- NiPdAg in P4/nmm: r²SCAN unscreened plasma energy of the conduction electrons 6.23 eV, minimum Drude plasma frequency over polarization directions 5.92 eV, plasmonic quality factor −ε1/ε2 at 633 nm 0.63, total solar absorptance of an opaque surface 29 %, luminous transmittance T_lum for a 10 nm thin film 26 %, width of the hyperbolic frequency range 0.00 eV
- Zr6Bi2P in P-62m: r²SCAN Im ε_inter at ħω = 0.5 eV 43, Im ε_inter at ħω = 0.75 eV 38, Im ε_inter at ħω = 1 eV 26, Im ε_inter at ħω = 1.25 eV 34, Im ε_inter at ħω = 1.5 eV 32, Im ε_inter at ħω = 2 eV 24
- Li3Hg2SbO6 in C2/m, #12: r²SCAN shifted to the HSE06 gap calculated absorption onset energy minus bandgap 0.78 eV, direct absorption onset at α = 10 μm⁻¹ 3.71 eV, α at 589 nm (direct transitions only) 0.00 per μm, ideal solar cell efficiency η (thickness L = 0.5 μm, direct absorption) 7.1 %
- CsAlTe2 in C2/c, #15: r²SCAN+rVV10 shifted to the HSE06 gap direct absorption onset at α = 1 μm⁻¹ 3.24 eV, calculated absorption onset energy minus bandgap 0.47 eV, direct absorption onset at α = 10 μm⁻¹ 3.86 eV, α at 589 nm (direct transitions only) 0.00 per μm, ideal solar cell efficiency η (thickness L = 0.5 μm, direct absorption) 2.4 %
- NbFe2Ni in P4/mmm, #123: r²SCAN shortest Fe–Fe distance 2.59 Å, NN Nb–Ni separation 2.59 Å
- TiCoIrPt in Pmmm, #47, recoil-free γ-ray resonance absorption by iridium-193: r²SCAN Ir IS vs. Ir metal 0.76 mm/s
- La2ZnO2 in I4/mmm, #139: HSE06 calculated band gap 0.00 eV
- C3H8N10O in P-1, #2: r²SCAN+rVV10 shifted to the HSE06 gap refractive index at 589 nm nearly normal to the ac plane 1.51, refractive index at 589 nm at 18° to the c axis 1.82, RI at 589 nm (vibration direction 19° from a) 1.84
- Na2FeF6 in I4/mmm: r²SCAN+U electron effective mass 1.40 m₀
- potassium zinc phosphate in Pna2_1, #33: HSE06 calculated band gap 6.04 eV
- BaAs2O6 in P6_3/mcm, #193: r²SCAN + spin-orbit coupling hole-band spin splitting 0.00 meV, valence-band spin-splitting constant 0.00 eV Å, conduction-band spin splitting 0.00 meV, conduction-band spin-splitting coefficient α 0.00 eV Å
- CsRbPtH2 in R3m, #160: r²SCAN+rVV10 electron density-of-states effective mass 2.5 m₀, effective DOS Nc (T = 300 K) 9.8e+19 cm^-3, energy separation to the next conduction band 1.80 eV, hole effective mass 46 m₀, valence-band density-of-states effective mass 44 m₀, effective density of states in the valence band at 300 K 7.3e+21 cm^-3
- Fe5Co2 in C2/m, #12: r²SCAN second-order elastic constant C44 131 GPa, second-order elastic constant C55 102 GPa, second-order elastic constant C66 132 GPa, second-order elastic constant C15 23.2 GPa, second-order elastic constant C25 1.6 GPa, second-order elastic constant C35 -32.6 GPa
- K2TlVCl6 in P-1, #2: r²SCAN+U+rVV10 shifted to the HSE06 gap direct absorption onset at α = 1 μm⁻¹ 2.90 eV, calculated absorption onset energy minus bandgap 0.13 eV, direct absorption onset at α = 10 μm⁻¹ 4.45 eV, α at 589 nm (direct transitions only) 0.00 per μm, ideal solar cell efficiency η (thickness L = 0.5 μm, direct absorption) 4.3 %
- Na4ScRh3O8 in R-3m: HSE06 calculated electronic band gap Eg with SOC included 3.16 eV
- scheelite-type rubidium periodate: r²SCAN dE_g/dP -4.5 meV/GPa, calculated dE_g/d ln V 0.10 eV, calculated change in the smallest direct energy gap per unit volumetric strain 0.12 eV, bulk modulus B 22.8 GPa
- K2NaMgF6 in Fm-3m: r²SCAN NN Mg–F separation 1.95 Å, NN Na–F separation 2.20 Å, NN K–F separation 2.94 Å
- gadolinium chromium borate in R32, #155: r²SCAN+U electron mass m* in the basal (ab) plane 3.7 m₀, electron effective mass along c 4.7 m₀
- Ca5Sn3 in P6_3/mcm, #193: r²SCAN average net Bader charge per Ca atom 1.34 e, average net Bader charge per Sn atom -2.23 e
- LaPt2Al3 in C2/m, #12: r²SCAN reflectance at 450 nm 43 %, reflectance at 550 nm 49 %, reflectance at 633 nm 61 %, reflectance at 650 nm 62 %
- CeCoPH in P4/nmm: r²SCAN real permittivity ε′ at 633 nm 6.9, imaginary part of the dielectric function at 633 nm 20
- Y3NiPt2Zn3 in P-62m, #189: r²SCAN DOS(EF) 0.72 per eV per atom
- HfVAu4 in P4/mmm, #123: r²SCAN E_f -0.38 eV/atom
- Ti5WC6 in C2/m, #12: r²SCAN volume 10.1 Å3/atom
- Rb3Cu2PdF9 in C2, #5: r²SCAN+U net spin moment 0.00 μ_B/atom
- MnFeCoSb in F-43m, #216: r²SCAN + spin-orbit coupling total spin magnetisation (μ₀M_spin) 1.13 T
- Y2MgIr3Ge4 in P-4m2, #115: r²SCAN real permittivity ε′ at 633 nm -4.0, imaginary part of the dielectric function at 633 nm 12
- RbSiTe3 in P-1, #2: r²SCAN+rVV10 E_f -0.52 eV/atom
- SrAu2InGa in I-4m2, #119: r²SCAN occupation n_4s per Ga atom 1.4, band center ε_4s − EF of occupied Ga states -6.01 eV, occupation n_4p per Ga atom 2.4, band center ε_4p − EF of occupied Ga states -3.14 eV
- strontium magnesium fluoride in Cmcm, #63: r²SCAN splitting of the top two valence bands 0.00 eV
- Rb3KBi2O5 in Cm: r²SCAN m* of holes at 4° from the a-axis 5.2 m₀, b-axis hole effective mass 14 m₀, effective mass of holes at 4° to the ab-plane normal 24 m₀
- Mn2ZnGa2 in C2/m, #12: r²SCAN manganese electric field gradient (Vzz) -1.22 ×10²¹ V/m², electric field gradient asymmetry η at the manganese nucleus 0.29, size of the Mn NMR quadrupolar coupling CQ 9.75 MHz, maximum manganese nuclear quadrupole resonance (NQR) frequency 2.88 MHz, zinc electric field gradient (Vzz) -8.16 ×10²¹ V/m², electric field gradient asymmetry η at the zinc nucleus 0.23